DFT results

Calculations on the point defect Hg(Al) in α-Al2O3 (R-3c) (charge +1, spin 1, about C3 symmetry, nucleus: Hg with 6 O at 2.06 to 2.17 Å, part of the defect and with the most spin) with DD-PBE0 on HSE06 geometries (remark: the isotropic part lacks core polarization) yield an isotropic ¹⁹⁹Hg hyperfine coupling a of -1755 MHz and an axial ¹⁹⁹Hg hyperfine coupling b (A∥ = a + 2b) of -11.8 MHz.

With HSE06-D3(BJ) on r²SCAN+rVV10 geometries, we obtain for 6-layer MoS2 with stacking order AbA-CaC-AbA-BcB-CaC-AbA (stacking sequence read from the bottom up, capital letters denote anions) (remark: not checked against measurements) an electrostatic potential step (vacuum above minus below) of -154.8 mV and an out-of-plane 2D polarization (positive upward) of -1.371 pC/m.

With DD-PBE0 on HSE06 geometries, we obtain for the (As(N)–F(i)) defect complex in GaN (charge 0, spin 1/2, about Cs symmetry, nucleus: As with 1 F at 2.15 Å and 4 Ga at 2.30 to 2.40 Å, part of the defect and with the most spin) (remark: this charge is never the stable one) a quadrupole coupling eQVzz/h of ⁷⁵As of 248 MHz and a net spin on the atom (in its Voronoi cell) of 0.372 electrons.

With rev-vdW-DF2, we obtain for NH2NH(ads) → NH2(ads) + NH(ads) on Rh(100) a N-N distance in the transition state (breaking bond) of 2.05 Å, a magnitude of the transition state's imaginary frequency (rigid slab) of 316 cm-1, a net Bader charge on the adsorbate in the transition state of -0.45 e and a zero-point correction to the forward barrier of -0.13 eV.

With r²SCAN on HSE06 geometries, we obtain for the (F(O)–N(O)) defect complex in bixbyite Y2O3 (charge +1, spin 1/2, about C1 symmetry, nucleus: Y with 5 O at 2.21 to 2.32 Å and 1 N at 2.48 Å, 2.48 Å from the atom with the most spin) (remark: the isotropic part lacks core polarization) an isotropic ⁸⁹Y hyperfine coupling a of -19.3 MHz and an axial ⁸⁹Y hyperfine coupling b (A∥ = a + 2b) of -7.20 MHz.

With hybrid DFT (HSE06), we obtain for the (Ti(Al)–H(i)) defect complex in AlN (charge -1, spin 1/2, about Cs symmetry, nucleus: Al with 4 N at 1.85 to 1.91 Å, 3.22 Å from the atom with the most spin) a quadrupole coupling eQVzz/h of ²⁷Al of -4.24 MHz, a field-gradient asymmetry η of 0.75, a net spin on the atom (in its Voronoi cell) of 0.005 electrons, a net s spin on the atom (in its PAW sphere) of 0.001 electrons, a net p spin on the atom (in its PAW sphere) of 0.002 electrons and a net d spin on the atom (in its PAW sphere) of 0.001 electrons.

With RPBE on r²SCAN geometries, we obtain for interstitial W in Ni2Si (Pnma) (remark: not checked against measurements; it pushes an atom of Ni off its site) a solution energy (against bulk W) of 3.87 eV.

With harmonic transition-state theory on RPBE//rev-vdW-DF2, we obtain for Si3H8* → SiH3SiH2SiH2* + H* on Ru/Si-terminated CsCl-type RuSi(110) with 14.4 Si/nm² preadsorbed (slab cell with a surface area of 0.97 nm²) (remark: the surface itself rearranges) a log10 of the backward rate constant in s⁻¹ (300 °C, per site at unit coverages) of 2.8.

Calculations on a C atom (in C6H15HfN2; bonded to 3 H and N; one of 2 alike) of the adsorbed product of the step O-Hf(NEtMe)3* → O-Hf(NEtMe)(NMeCHMe)* + HNEtMe (earlier: Hf(NEtMe)4 binds at O-H and loses NEtMe as HNEtMe) on OH-terminated m-HfO2(-111) (terminal OH: 2.3 nm⁻², bridging OH: 2.3 nm⁻²) (surface coverage 0.76 nm⁻²) with HSE06 ΔSCF on r²SCAN+rVV10 geometries (remark: not checked against measurements; the product may have lower forms) yield a core-level C 1s binding-energy shift (relative to C bonded to 3 H and N in gaseous Hf(NEtMe)4, a mean over 4 such atoms) of -0.21 eV.

With r²SCAN+rVV10, we obtain for the etch step (*NH)3SiF + HF(g) + HF(g) → (*NH)2SiF2 + *NH2 + HF(g) (HF breaking the Si-N back bond, with a second HF as the proton's relay; NH in place of three of the site's O neighbours) on α-cristobalite SiO2(101) with a single-silanol density of 4.9 × 10^14 cm⁻² (1.63 nm² slab cell) (remark: not checked against measurements; a better way to the gas may need less) a desorption energy of the gaseous product of 0.61 eV.

Calculations on the (Cl(O)–H(i)) defect complex in cuprite Cu2O (charge -2, atom: O with 5 Cu at 1.86 to 2.34 Å, part of the defect) with r²SCAN ΔSCF (remark: such values missed their lab check) yield a core-level O 1s binding-energy shift (relative to the perfect crystal) of -2.54 eV, an initial-state part of the O 1s shift (relative to the perfect crystal) of -2.33 eV and a final-state (screening) part of the O 1s shift (relative to the perfect crystal) of -0.21 eV.

With LAK on r²SCAN geometries, we obtain for an O atom (bonded to 2 In and 2 Ga; 3.35 Å from the defect) at an O vacancy holding one H (charge -1; as H on metal; the missing O was bonded to 2 In and 2 Ga; nearest metals Ga at 2.3 Å, In at 2.3 Å, Ga at 2.5 Å, In at 2.7 Å and Ga at 2.8 Å) in amorphous indium gallium oxide with an atomic In:Ga ratio of 1:1 (remark: such values missed their lab check; a learned potential made the glass; it may ionize in a larger cell; metals trap two of the electrons, and in HSE06 such forms are almost never as stable as charge +1) a quadrupole coupling C_Q of ¹⁷O of -3.38 MHz.

With transition-state theory on r²SCAN+rVV10, we obtain for a single Au atom adsorbed on Al(111) at a biaxial strain of −1.5% (remark: not checked against measurements) a rate per path of hopping in the easiest direction (25 °C) of 9.4e+09 s⁻¹ and a rate per path of hopping in the easiest direction (100 °C) of 2.6e+10 s⁻¹.

Calculations on the point defect W(Zr) in m-ZrO2 (charge +1, spin 1/2, about C1 symmetry, nucleus: Zr with 7 O at 2.05 to 2.27 Å, 3.44 Å from the atom with the most spin) with r²SCAN on HSE06 geometries (remark: hardly checked against measurements for such a metal; the isotropic part lacks core polarization; in a test radical the isotropic part was over 25% off the all-electron value) yield an axial ⁹¹Zr hyperfine coupling b (A∥ = a + 2b) of -1.09 MHz.

Calculations on the (C(Si)–O(C)) defect complex in 4H-SiC (4H polytype, charge +1, spin 1/2, on the hexagonal site of C and the quasi-cubic site of Si, about Cs symmetry, nucleus: Si with 4 C at 1.88 to 1.93 Å, 3.04 Å from the atom with the most spin, mean of 2 alike) with hybrid DFT (HSE06) yield a net spin on the atom (in its Voronoi cell) of 0.016 electrons, a net s spin on the atom (in its PAW sphere) of 0.003 electrons, a net p spin on the atom (in its PAW sphere) of 0.005 electrons and a net d spin on the atom (in its PAW sphere) of 0.002 electrons.

With r²SCAN molecular dynamics, we obtain for one impact of a neutral 50 eV Ar atom on hydrogen-terminated silicon (100) in the 2×1 reconstruction (one H at each end of every dimer) (polar angle 0°, aim offset 0.1 Å from the middle of the largest open gap between the top atoms, incoming line 1.91 Å from Si (1.2 Å below top) and 0.15 Å from Si (2.5 Å below top), 0 K substrate, depths below the host's highest atom, negative above it) (remark: the slab is thin for this impact; one trajectory, not a mean) a depth of the projectile (at 0.8 fs) of -2.77 Å, a depth of the projectile (at 5 fs) of -2.12 Å, a depth of the projectile (at 9.2 fs) of -1.47 Å, a depth of the projectile (at 13.4 fs) of -0.82 Å, a depth of the projectile (at 17.6 fs) of -0.17 Å and a depth of the projectile (at 22 fs) of 0.48 Å.

With r²SCAN+rVV10, we obtain for an O atom (in CH3O3S; bonded to S) of the adsorbed product of the step OH* + MeSO3H → O3SMe* + H2O on hydroxylated anatase TiO2(001), with 4.7 terminal OH per nm² (coverage 0.78 per nm²) (remark: the real surface's full reconstruction is left out; the product may have lower forms) a bond length O-S of 1.42 Å and a height above the adsorbate-free surface's top heavy atom of 2.2 Å.

With RPBE//rev-vdW-DF2, we obtain for HBr on the Si/Ti-terminated C54 TiSi2(131) surface (a < b < c setting) (remark: the same calculation in rev-vdW-DF2 missed its lab check; some starts fell apart, so it may be short-lived) an adsorption energy (negative if bound) of -0.25 eV.

Calculations on polar orthorhombic (Pca21) Hf0.5Zr0.5O2 with Sr on 3.12% of the cation sites and compensating vacancies on 1.56% of the O sites (in-plane cell vectors of the polar phase's (001) plane scaled by -1% biaxial strain, own orientation of lowest energy, one special quasi-random Zr16Hf15SrO63 cell) with DFT (r2SCAN) (remark: not checked against measurements) yield a shortest edge of the pseudocubic cell of 5.007 Å, a middle edge of the pseudocubic cell of 5.135 Å and a longest edge of the pseudocubic cell of 5.225 Å.

Calculations on the reaction YI* + F* + HI(g) → YI2* + HF(g) at a top Y atom (originally bonded to 8 F) on (010) YF3 surface (1.66 nm² slab cell) with HSE06-D3(BJ)//r²SCAN+rVV10 (remark: not checked against measurements) yield a reaction energy of the ligand's uptake of -0.06 eV.

Calculations on chlorine incorporated in place of oxygen in an amorphous Ga-Zn-O network (Ga-to-Zn ratio of 2 to 1) (O site originally coordinated by two Ga at 1.84 and 1.88 Å and one Zn at 1.96 Å) with HSE06 (relaxed in HSE06) (remark: a learned potential made the glass; not checked against measurements; one site in one model) yield a Fermi level, counted upwards from the conduction band minimum, at which the ion takes two electrons and parts into a neutral O vacancy and a distant ion (charge +1) of 0.04 eV.

With HSE06 + transition-state theory with a kT/h prefactor, we obtain for a regular Si-N bond near the interface of Si3N4 on Si(001) (0.5 Å into the Si from interface 1, total charge 0, reaction: among the atoms of Si-N + HF, a step that breaks F-H and forms Si-F and N-H) (remark: one path at one site in one model; a more direct path may be much lower; not checked against measurements) a log10 of the zero-point-corrected forward rate per second (at 125 °C) of 6.3, a log10 of the zero-point-corrected forward rate per second (at 400 °C) of 9.2, a log10 of the zero-point-corrected reverse rate per second (at 125 °C) of 5.3 and a log10 of the zero-point-corrected reverse rate per second (at 400 °C) of 8.6.

With DFT (r2SCAN), we obtain for an O atom (bonded to 3 In; 2.53 Å from the defect) at an O vacancy holding two H (charge 0; as two H on metals; the missing O was bonded to 1 In, 1 Ga and 2 Zn; nearest metals Ga at 1.6 Å, Zn at 1.9 Å, In at 2.5 Å, Zn at 2.7 Å and Zn at 3.4 Å) in a-InGaZnO (In:Ga:Zn = 4:2:3) (remark: not checked against measurements; a learned potential made the glass; with the core hole its sign may differ) an initial-state O 1s binding-energy shift (relative to its element's mean in the defect-free film) of -0.35 eV and an initial-state O 1s binding-energy shift (relative to the same atom without the defect) of -0.03 eV.

Calculations on a bilayer of H-MoSTe (Te-Mo-S from the bottom) on H-MoSTe (S-Mo-Te from the bottom) sliding from AbA BcB to AbA CaC stacking (stacking sequence read from the bottom up, capital letters denote anions) with r²SCAN+rVV10 (remark: not checked against measurements) yield an energy of a shear domain wall (Frenkel-Kontorova model) of 0.773 eV/nm, an energy of a tensile domain wall (Frenkel-Kontorova model) of 1.236 eV/nm and a width of a tensile domain wall (Frenkel-Kontorova model) of 7.21 nm.